{"formula": "CNNi8", "sg": "Fm-3m", "xc": "HSE06", "magnetic moment per atom [μ_B/atom]": 0.33}
{"formula": "Hg2Fe2OF6", "sg": "Fd-3m", "xc": "r²SCAN", "magnetic moment per atom [μ_B/atom]": 0.00}